compound & system & theory & remark & isotropic ⁸⁷Sr hyperfine coupling constant [MHz] & ⁸⁷Sr anisotropic hyperfine coupling b (A∥ = a + 2b) [MHz] \\
\hline
tetragonal STO & cadmium-for-titanium substitution (CdTi), charge -1, spin 1/2, about C1 symmetry, nucleus: Sr with 11 O at 2.45 to 2.96 Å, 2.81 Å from the atom with the most spin & r2SCAN on HSE06 geometries & this charge is never the stable one; some of the distortion may be the host's own; the isotropic part lacks core polarization & 4.37 & -0.15 \\